{"formula": "YAgOSe", "sg": "R-3m", "xc": "r2SCAN meta-GGA", "directional harmonic mean hole mass ⟨1/mh*⟩⁻¹ [mₑ]": 0.958}
{"formula": "SbSAt", "sg": "P21/m", "xc": "DFT (PBEsol)", "remark": "doubtful", "directional harmonic mean hole mass ⟨1/mh*⟩⁻¹ [mₑ]": 0.664}
{"formula": "tetragonal K2SrSiO4", "sg": "I-42m, No. 121", "xc": "MGGAC", "remark": "doubtful", "directional harmonic mean hole mass ⟨1/mh*⟩⁻¹ [mₑ]": 3.044}
{"formula": "rhombohedral PtHgF6", "sg": "R-3, No. 148", "xc": "r2SCAN meta-GGA", "remark": "doubtful: two programs disagree under PBEsol", "directional harmonic mean hole mass ⟨1/mh*⟩⁻¹ [mₑ]": 3.060}
{"formula": "trigonal Ba2SrAs2", "sg": "P-3m1, No. 164", "xc": "DFT (PBEsol)", "remark": "doubtful: the gap is so narrow that the bands may be inverted", "directional harmonic mean hole mass ⟨1/mh*⟩⁻¹ [mₑ]": 0.271}
{"formula": "CaNaSCl", "sg": "R3m", "xc": "r²SCAN+rVV10", "remark": "doubtful", "directional harmonic mean hole mass ⟨1/mh*⟩⁻¹ [mₑ]": 1.299}
{"formula": "Zn6SSe2Te3", "sg": "P3m1", "xc": "WC", "directional harmonic mean hole mass ⟨1/mh*⟩⁻¹ [mₑ]": 0.253}
{"formula": "tetragonal SrSiN2", "sg": "I-42d, No. 122", "xc": "DFT (PBEsol)", "directional harmonic mean hole mass ⟨1/mh*⟩⁻¹ [mₑ]": 1.289, "GH [GPa]": 71.73, "Hill Young's modulus EH [GPa]": 183.6, "elastic stiffness c11 [GPa]": 306.7, "elastic stiffness c12 [GPa]": 73.24}